DFT results

NaLi2Al3F12 (No. 15) by r²SCAN+rVV10 (remark: without LO-TO splitting) → highest zone-center phonon frequency 770 cm-1
MnSbS2Br (No. 12) by r²SCAN+rVV10, averaged at 300 K → mean hole mass 0.86 mₑ